DFT results

Mg₁₇AgAl₁₁ (space group Cm, monoclinic) / r2SCAN / EFG V_zz (Ag): 1.57 ×10²¹ V/m² / EFG asymmetry parameter η at the Ag site: 0.54